First-principles data

crystal  space group  case  theory  remark  ¹⁷⁷Hf isotropic hyperfine parameter a_iso [MHz]  ¹⁷⁷Hf dipolar HFC A_dip (A∥ = A_iso + 2A_dip) [MHz]
HfO2 (hafnium oxide)  No. 29  titanium–zirconium defect pair (Ti_Hf–Zr_Hf), charge -1, spin 1/2, about C1 symmetry, nucleus: Hf with 7 O at 2.05 to 2.29 Å, 3.37 Å from the atom with the most spin  hybrid DFT (HSE06)  hardly checked against measurements for such a metal; the electron may be partly the host's own; the isotropic part lacks core polarization  7.23  -0.20